Crystal	Space group	System	Theory	Result
Ag₂P₂O₇	C2/m	(1 1 0) surface, terminated by 2 O, with Ag beneath	DFT-r2SCAN	outward displacement of the outermost O atoms relative to the slab centre 0.03 Å
Ag₃Sb	Pmmn	(0 1 0) surface, terminated by half a layer of AgSb, with 2 Ag beneath	DFT-r2SCAN	outward displacement of the outermost Ag atoms relative to the slab centre -0.39 Å; outward displacement of the outermost Sb atoms relative to the slab centre 0.02 Å
HfRhCu₂	I4/mmm	(1 0 1) surface, terminated by half a layer of Hf, with Cu beneath	DFT-r2SCAN	outward displacement of the outermost Hf atoms relative to the slab centre -0.31 Å
MoNi3	Pmmn	(010) surface, ending in half a plane of Ni over MoNi	DFT-r2SCAN	outward displacement of the outermost Ni atoms relative to the slab centre -0.19 Å
Ti₃O₃N₂	Cmcm	(0 1 0) surface, terminated by 2 O, with 2 Ti beneath	DFT-r2SCAN	outward displacement of the outermost O atoms relative to the slab centre -0.01 Å
ErCo₂B₂	I4/mmm	(0 0 1) surface, terminated by half a layer of Er, with B beneath	DFT-r2SCAN	outward displacement of the outermost Er atoms relative to the slab centre -0.33 Å
Ti₄C₃N	Pm3̄m	(1 1 0) surface, terminated by half a layer of Ti₂C₂, with Ti₂CN beneath	DFT-r2SCAN	outward displacement of the outermost Ti atoms relative to the slab centre -0.24 Å; outward displacement of the outermost C atoms relative to the slab centre -0.12 Å
TiGeSi	Cmcm	(010) surface, ending in Ge over Ti	DFT-r2SCAN	outward displacement of the outermost Ge atoms relative to the slab centre -0.07 Å
Cs2Au2SnS4	Fddd	(011) surface, ending in Cs over S	r2SCAN+rVV10	outward displacement of the outermost Cs atoms relative to the slab centre -0.12 Å
Ag2HfTe3	C2/m	(100) surface, ending in Ag over Te	r2SCAN+rVV10	outward displacement of the outermost Ag atoms relative to the slab centre -0.32 Å
AuTe₂Cl	Cmcm	(0 0 1) surface, Te-terminated, with AuCl beneath	r2SCAN+rVV10	outward displacement of the outermost Te atoms relative to the slab centre -0.14 Å
B19 VPt	-	(1 0 0) surface, VPt-terminated, with VPt beneath	DFT-r2SCAN	outward displacement of the outermost V atoms relative to the slab centre -0.04 Å; outward displacement of the outermost Pt atoms relative to the slab centre -0.02 Å
LaPd₂Si₂	I4/mmm	(1 0 1) surface, terminated by half a layer of La, with Pd beneath	DFT-r2SCAN	outward displacement of the outermost La atoms relative to the slab centre -0.23 Å
C₁₇H₉Cl₂NO₃Pb	P1̄	(1 1 1̄) surface, terminated by H (out of C₂HCl), with C, 2 H, 2 C, 2 C, OH, C₂Cl (out of C₂HCl) and Cl beneath	r2SCAN+rVV10	outward displacement of the outermost H atoms relative to the slab centre 0.28 Å
2H-niobium(IV) sulfide	-	(0001) surface, S-terminated, with Nb beneath	r2SCAN+rVV10	outward displacement of the outermost S atoms relative to the slab centre 0.01 Å
stannous orthophosphate	P2₁/c	(0 0 1) surface, Sn-terminated, with O beneath	DFT-r2SCAN	outward displacement of the outermost Sn atoms relative to the slab centre -0.36 Å
LaTe2	P4/nmm	(001) surface, ending in Te over La	r2SCAN+rVV10	outward displacement of the outermost Te atoms relative to the slab centre 0.09 Å
kagome CoSn	-	(101̄1) surface, terminated by half a layer of Co, with Sn beneath	DFT-r2SCAN	outward displacement of the outermost Co atoms relative to the slab centre -0.21 Å
LaRu₂Si₂	I4/mmm	(1 0 1) surface, Si-terminated, with Ru beneath	DFT-r2SCAN	outward displacement of the outermost Si atoms relative to the slab centre -0.06 Å
CaB₃O₅(OH)	Pna2₁	(0 1 0) surface, OH-terminated, with O beneath	DFT-r2SCAN	outward displacement of the outermost O atoms relative to the slab centre -0.25 Å; outward displacement of the outermost H atoms relative to the slab centre 0.18 Å
Ca₉Sn₃N₂	P3̄m1	(0001) surface, Sn-terminated, with 3 Ca beneath	DFT-r2SCAN	outward displacement of the outermost Sn atoms relative to the slab centre -0.05 Å
Zr2Te	Pnma	(001) surface, ending in half a plane of Zr over Te	DFT-r2SCAN	outward displacement of the outermost Zr atoms relative to the slab centre -0.46 Å
TaGa2	Cmcm	(001) surface, ending in TaGa2 over TaGa2	DFT-r2SCAN	outward displacement of the outermost Ta atoms relative to the slab centre -0.11 Å
LaCu₂Si₂	I4/mmm	(0 0 1) surface, terminated by half a layer of La, with Si beneath	DFT-r2SCAN	outward displacement of the outermost La atoms relative to the slab centre -0.30 Å
Ba3Au4Ga4	Immm	(114) surface, ending in Au over Au and BaGa	DFT-r2SCAN	outward displacement of the outermost Au atoms relative to the slab centre -0.44 Å
wurtzite AlP	P63mc	(10-10) surface, ending in AlP over AlP	DFT-r2SCAN	outward displacement of the outermost Al atoms relative to the slab centre -0.50 Å; outward displacement of the outermost P atoms relative to the slab centre 0.17 Å
lanthanum yttriate	Imma	(0 1 0) surface, terminated by half a layer of LaO, with O beneath	DFT-r2SCAN	outward displacement of the outermost La atoms relative to the slab centre 0.02 Å; outward displacement of the outermost O atoms relative to the slab centre -0.15 Å
Ta₆MoIr	I4/mmm	(1 0 1) surface, terminated by half a layer of Ir, with Ta beneath	DFT-r2SCAN	outward displacement of the outermost Ir atoms relative to the slab centre -0.33 Å
Bi₂AsS₂	C2/m	(1 0 0) surface, S-terminated, with Bi and As beneath	r2SCAN+rVV10	outward displacement of the outermost S atoms relative to the slab centre 0.06 Å
AgBF4	Pnma	(210) surface, ending in F over F, F and AgBF	DFT-r2SCAN	outward displacement of the outermost F atoms relative to the slab centre 0.18 Å
α-manganese bismuthide	-	(0001) surface, terminated by half a layer of Mn, with Bi beneath	DFT-r2SCAN	outward displacement of the outermost Mn atoms relative to the slab centre -0.24 Å
BaAl₂Se₄	Cccm	(0 1 0) surface, terminated by half a layer of Ba, with Se beneath	r2SCAN+rVV10	outward displacement of the outermost Ba atoms relative to the slab centre -0.51 Å